Computed values

InGaZnO4 with an amorphous structure, O atom (neighbours Ga at 1.88 Å (which has 5 O), Zn at 2.00 Å (5 O), In at 2.10 Å (5 O), In at 2.17 Å (5 O)), melt-quench model no. 1, without defects / LAK ΔSCF on r2SCAN geometries (remark: not checked against measurements; a learned potential made the glass) / core-level O 1s binding-energy shift (relative to its element's mean in the defect-free film): -0.20 eV